Computed values

P42/mnm SnO2 with [W_Sn] = 1.7×10²¹ cm⁻³ (6.25% of Sn sites) (periodically repeated neutral dopants, lattice constants fixed at the undoped r2SCAN values) was studied in r²SCAN (remark: not checked against measurements; dopant states pin the Fermi level, so the carrier count is an estimate), where its spin-orbit-induced change in the band-filling energy E_F − E_c of the undoped host at equivalent rigid-band electron doping equals -0.001 eV.
Within harmonic transition-state theory on optB88-vdW//rev-vdW-DF2, the surface reaction CHCHC_ads → CHC_ads + CH_ads on Rh(111) with a N precoverage of 4.0 × 10¹⁴ atoms/cm² (1.01 nm² of surface per periodic cell) (remark: the same calculation in rev-vdW-DF2 missed its lab check on clean surfaces' barriers) is found to have a base-10 logarithm of the forward reaction rate constant in s⁻¹ at 200 °C of 0.8, a base-10 logarithm of the forward reaction rate constant in s⁻¹ at 300 °C of 3.0, a base-10 logarithm of the forward reaction rate constant in s⁻¹ at 400 °C of 4.6 and a log10 of the reverse rate constant in s⁻¹ at 300 °C, per site at unit coverages of 4.5.
dissociative electron capture by gaseous WCl2Br2 to give WCl2Br + Br⁻ was studied in B2GP-PLYP-D3(BJ)//ωB97X-D3(BJ) (remark: not checked against measurements), where its thermochemical threshold at 0 K equals 0.17 eV.
Within DD-r2SCAN, an Y–H defect pair (Y_Al–H_i) in wurtzite aluminium nitride (ground-state structure at each charge state q) (remark: not checked against measurements) is found to have a lowest principal value of the defect elastic dipole, q = +1, Fermi energy at the valence-band maximum (expansion positive) of 17.6 eV, a middle of the three eigenvalues of the elastic dipole P, charge state q = +1, Fermi level pinned at the VBM, P > 0 for expansion of 18.2 eV and a largest principal elastic dipole component, q = +1, Fermi level referenced to and set at the VBM (positive sign for lattice dilation) of 21.8 eV.
Al at a substitutional site in diamond cubic elemental silicon (q = -1, defect density 1×10²⁰ cm⁻³, without phonon-carrier scattering) was studied in HSE06 (partly with r2SCAN force constants) + T-matrix and Boltzmann transport (remark: the same calculation in r2SCAN missed its lab check on dopants that give free carriers), where its lattice thermal conductivity κ_L at 300 K in the mass-only approximation for defect scattering equals 174 W/m·K and its LTC at 300 K with the defect modelled solely by changes in interatomic force constants equals 142 W/m·K.
Within B2GP-PLYP-D3(BJ)//ωB97X-D3(BJ), gaseous LaI2 (name: lanthanum diiodide) is found to have a vertical IE of 5.87 eV.
the oxygen–tellurium neutral-atom pair in isolation (energies in the center-of-mass system, collision at zero impact parameter, lowest state found) was studied in scalar-relativistic CCSD(T) (remark: not checked against measurements), where its r_min at 1 eV equals 1.451 Å, its r_min at 3 eV equals 1.405 Å, its r_min at 10 eV equals 1.300 Å, its r_min at 30 eV equals 1.148 Å, its r_min at 100 eV equals 0.927 Å and its r_min at 300 eV equals 0.689 Å.
a free-standing brookite TiO2 nanosheet with (001) faces and 6 cation layers (orientation given for a 9.2 × 5.4 × 5.1 Å bulk cell, each surface carrying 3 adsorbed H2O per 50 Å²) was studied in one-shot HSE06 on r2SCAN+rVV10 orbitals and geometries (remark: not checked against measurements; these methods wrongly put other TiO2 phases below rutile), where its relative energy (bulk P42/mnm rutile plus free H2O at 0 K taken as zero) equals -20.3 meV per cation and its relative energy of the corresponding bulk phase (bulk rutile, P42/mnm, taken as zero) equals -42.7 meV per cation.
Within r²SCAN, (0001) cleavage through a layer of substitutional Ti on Ru sites in ruthenium metal (P6_3/mmc) (Ti coverage 3.95 atoms nm⁻² or 1 per 4 primitive 1×1 cells, no net cell charge, cleavage through a 2.13 Å interlayer gap) is found to have a decohesion energy without relaxation at a separation of 0.25 Å beyond the equilibrium interplanar spacing of 0.444 J m⁻², a decohesion energy without relaxation at a separation of 0.45 Å beyond the equilibrium interplanar spacing of 1.135 J m⁻², a decohesion energy without relaxation at a separation of 0.55 Å beyond the equilibrium interplanar spacing of 1.510 J m⁻², a decohesion energy without relaxation at a separation of 0.65 Å beyond the equilibrium interplanar spacing of 1.885 J m⁻², a decohesion energy without relaxation at a separation of 0.9 Å beyond the equilibrium interplanar spacing of 2.771 J m⁻² and a decohesion energy without relaxation at a separation of 1.4 Å beyond the equilibrium interplanar spacing of 4.143 J m⁻².
A C atom (bonded to 3 H and Al; C-Al 2.03 Å) of intact adsorbed AlMe3 on bare amorphous InGaZnO4 (coverage 0.86 per nm²) was studied in r2SCAN on r2SCAN+rVV10 geometries (remark: one small patch, and a learned potential made the glass; at best metastable, as a reacted form is lower), where its ground-state partial charge on C from Bader analysis equals -0.62 e, its final-state partial charge on C from Bader analysis, including the charge of the core hole equals -1.35 e and its increase in the adsorbate's Bader electron population with the core hole (an overestimate of the charge transfer) equals 0.20.
Within HSE06 at r2SCAN's lattice, a B atom occupying a Hf lattice site in baddeleyite-type hafnium dioxide (charge -1, C1 symmetry, local vibrational mode: the 2nd highest of 3) (remark: its lab check passed, but had no case like this) is found to have an ω_harm of 1168 1/cm.
Within PBEsol on r2SCAN geometries, shear displacement of 1/3[-12-10] across the (10-10) slip plane in beryllia (P6_3mc) (slip between the closely spaced atomic planes, d = 0.78 Å) (remark: not checked against measurements) is found to have an unstable stacking fault energy γ_usf with in-plane relaxation also allowed of 2384 mJ/m².
CH3C adlayer on the Si-terminated MoSi2(112) surface (tetragonal phase) (1.24 nm² of surface per periodic cell) was studied in rev-vdW-DF2 (remark: not checked against measurements; the surface itself rearranges), where its mean energy of formation per adsorbate from CH4(g) and H2(g) at 4.8 per nm² equals 1.54 eV, its mean energy of formation per adsorbate from CH4(g) and H2(g) at 5.6 per nm² equals 1.62 eV, its mean energy of formation per adsorbate from CH4(g) and H2(g) at 6.5 per nm² equals 1.71 eV, its mean energy of formation per adsorbate from CH4(g) and H2(g) at 7.3 per nm² equals 1.79 eV and its mean energy of formation per adsorbate from CH4(g) and H2(g) at 8.9 per nm² equals 2.06 eV.
Within r2SCAN+rVV10, a lone aluminum (Al) atom on free-standing monolayer h-BN with a six-atom vacancy (one ring) singly H-terminated at each of 6 rim atoms (transition state for permeation through the layer) is found to have a distance from the sheet's mid-plane of 0.71 Å, a Bader charge of Al of 0.77 e, a Hirshfeld moment on Al of 0.34 μB, a net magnetic moment (spin) of 1 μB, a shortest Al–H distance d_min of 1.89 Å and a shortest Al–B distance d_min of 2.24 Å.
Within TASK on r2SCAN+rVV10 geometries, tetragonal (P4mm) PbTiO3(001) sandwiched between SrO-terminated SrRuO3(001) electrodes under short-circuit conditions (thickness 17 cation planes, terminated by TiO2, in-plane biaxial strain -1%, SrRuO3 in the cubic perovskite structure strained to match the ferroelectric, abrupt junctions, single-domain state) (remark: the same calculation in HSE06 missed its lab check; sensitive to spin; carriers spilled into the film in r2SCAN+rVV10, so barriers and fields reflect a pinned band edge, not the interface) is found to have an n-type Schottky barrier with polarisation pointing away from the interface of 1.82 eV, an electron injection barrier at the electrode to which the polarization points of -0.20 eV, a hole barrier height for polarization directed away from the interface of 0.61 eV and a p-type Schottky barrier with polarisation pointing towards the interface of 2.63 eV.
Within DD-PBE0 on HSE06 geometries, a single vacancy in diamond-cubic germanium (Fd-3m) (at the measured lattice, charge -3, spin 1/2, about C1 symmetry, nucleus: Ge with 4 Ge at 2.45 to 2.48 Å, 7.53 Å from the atom with the most spin) (remark: probably depends on the cell's size; sensitive to the k-mesh; the isotropic part lacks core polarization) is found to have an isotropic hyperfine coupling A_iso of the ⁷³Ge nucleus of -6.45 MHz and a ⁷³Ge axial hyperfine parameter b (defined by A∥ = a + 2b) of -1.70 MHz.
Within r2SCAN+rVV10//rev-vdW-DF2, SiCl2I2* → SiCl2I* + I* on C49 TiSi2(021) (Si-terminated, a < c < b setting) (remark: the same calculation in rev-vdW-DF2 missed its lab check) is found to have a forward barrier E_a,fwd, referenced to the adsorbed reactant of 0.07 eV and a transition-state level on the energy profile, with the gas-phase reactant as zero of -0.43 eV.
Within r2SCAN+rVV10//rev-vdW-DF2, I elimination from adsorbed cyclo[CH(SiI3)CHCHCHCH] to adsorbed cyclo[CH(SiI2)CHCHCHCH] plus adsorbed I on the Si-terminated NbSi2(10-12) surface (remark: not checked against measurements; a bond is so stretched that an adsorbate may be little more than its pieces) is found to have an energy change of the surface reaction, each species adsorbed on its own of -1.72 eV.
the gas-phase dissociation AlF3(NCMe) → AlF3 + MeCN (NCMe: acetonitrile) was studied in ωB97M-V//ωB97X-D3(BJ) (remark: not checked against measurements), where its bond dissociation energy D_0 equals 1.33 eV.
A surface Ti atom (bonded to 5 N, and to N of the adsorbate; 0.1 Å below the adsorbate-free surface's top heavy atom; one of 2 alike) beside reacted NF3 (split into N (on N and Ti) and 3 × F (on Ti)) on bare TiN(100) (coverage 0.86 per nm²) was studied in RPBE ΔSCF on r2SCAN+rVV10 geometries (remark: its lab check passed, but had no case like this; other products may be lower), where its XPS chemical shift of Ti 2p3/2 from the substrate component equals 0.11 eV.
Within r2SCAN+rVV10, rearranged OH-terminated amorphous SiO2 with 0.7 OH/nm² replaced by F (simulation cell with a 1.45 nm² cross-section parallel to the surface) (remark: one patch of a glass that a learned potential made) is found to have a VBM of the upper half of the slab vs. vacuum of -8.14 eV and a lowest empty level of the top half of the slab, measured from vacuum of -1.75 eV.
The mean line of the regular O atoms inside the amorphous HfO2 in a stack of HfO2/SiO2 on Si(001) (model 2) was studied in PBEsol on HSE06 geometries (remark: one small model of the interface), where its standard deviation of per-atom O 1s shifts in the initial-state approximation equals 0.25 eV.
the gas-phase reaction AlMe2(NHiPr) → AlMe2(NH2) + propene was studied in PBE0-D3(BJ), where its magnitude of the imaginary frequency at the transition state equals 1215 1/cm, its R_TS(C-H) for bond breaking equals 1.681 Å, its R_TS(N-C) for bond breaking equals 1.559 Å and its d(N-H) of the forming bond in the transition state equals 1.164 Å.
Within r2SCAN+rVV10, pseudomorphic Nb on the bare Ti-face of TiN(111) (remark: this method missed its lab check on wetting; the slab's magnetism may be an artefact) is found to have an energy per atom to add ML 1, referenced to strain-free bulk metal (negative if wetting) of 0.19 eV, a formation energy per atom of monolayer 2 relative to the unstrained bulk metal of 0.05 eV, a formation energy per atom of monolayer 3 relative to the unstrained bulk metal of 0.08 eV, a difference in surface energy between the 1 ML-covered and clean substrate, film atoms referenced to the bulk metal of 0.40 J m⁻² and a binding energy per atom of the first monolayer relative to free atoms (positive = bound) of 6.57 eV.
gaseous GaH3(thf) (name: trihydrido(tetrahydrofuran)gallium) was studied in r2SCAN-D4//ωB97X-D3(BJ) (remark: not checked against measurements), where its vertical IE equals 9.49 eV and its adiabatic IP equals 8.45 eV.
Within DD-PBE0 on HSE06 geometries, a vacancy–H defect pair (v_Ga–H_i) in cubic gallium(III) arsenide (net charge -1, electron spin 1/2, roughly Cs local symmetry) (remark: probably depends on the cell's size) is found to have a total spin population on the As atoms of 0.83 electrons, a total spin population on the Ga atoms of 0.15 electrons and a total spin population on the H atoms of 0.01 electrons.
a 4-layer stack of GaSe in AbbA BccB AbbA BccB stacking (sites lettered from the bottom, anions in capitals) was studied in LDA (remark: not checked against measurements; the LDA lacks long-range dispersion), where its interlayer binding energy per interface equals 8.88 meV/Å².
Within HSE06, a Si dangling bond (backed by three Si, a centre of the Pb family) near the interface of SiO2 on fully strained Si0.75Ge0.25(110) (a_∥ = a_Si) (Si0.75Ge0.25 side of interface 1, d = 1.0 Å) (remark: one site in one model; one charge is only metastable; this method failed its lab check on Si and SiC) is found to have a +1/0 CTL relative to the Si0.75Ge0.25 VBM of -0.16 eV.
Within HSE06, N on C's site next to interstitial F in 4H-SiC (P63mc) (4H polytype, charge +1, spin 1/2, on the quasi-cubic site of C, about Cs symmetry, nucleus: C with 4 Si at 1.88 to 1.92 Å, 3.12 Å from the atom with the most spin, mean of 2 alike) (remark: this charge is never the stable one) is found to have an isotropic HFCC for ¹³C of 3.38 MHz, a ¹³C anisotropic hyperfine parameter b (A∥ = a + 2b) of 1.51 MHz, a ∫(ρ↑ − ρ↓) dV over the atom's Voronoi cell of 0.011 electrons, a s contribution to the site's PAW-sphere spin magnetisation of 0.001 electrons and a p contribution to the site's PAW-sphere spin magnetisation of 0.006 electrons.
Within rev-vdW-DF2, an ordered monolayer of the phosphonic acid C11H25O3P (R-PO(OH)2 → RPO3H* + ½ H2, R = undecyl) on bare Cu(100) substrate (Γ = 5.26 molecules nm⁻², 2/cell) (remark: not checked against measurements; a proton has passed between the heads, so the equation gives their average form) is found to have a monolayer formation energy per molecule from the uncoated substrate and the vapor (negative values favorable) of -2.55 eV and an areal reaction energy ΔE/A (uncoated surface and gas as reference, ΔE < 0 favorable) of -13.4 eV/nm².
Within PBE0-D3(BJ), the gas-phase reaction AlMe2(NHMe) → AlHMe2 + HN=CH2 (remark: not checked against measurements) is found to have a reaction enthalpy ΔH_r at T = 298 K of 213.2 kJ mol⁻¹ and an entropy change of the reaction at 298 K and 1 bar of 154 J/(mol K).
Within scalar-relativistic PBE0, an isolated Xe⁰–Xe⁰ atom pair (pair energy minus the sum of the isolated-atom energies, lowest state found) (remark: the same calculation in r2SCAN missed its lab check on noble gases' repulsion below 80 eV) is found to have an interaction energy ΔE_int at 3.75 Å of 0.076 eV and an interaction energy ΔE_int at 4 Å of 0.026 eV.